NaSrHgBi (F-43m)
functional: RPA@r2SCAN
ΔHf: -0.69 eV/atom

Zn2SnSe2S2 (C2)
functional: DFT-PBEsol
ΔHf: -0.56 eV/atom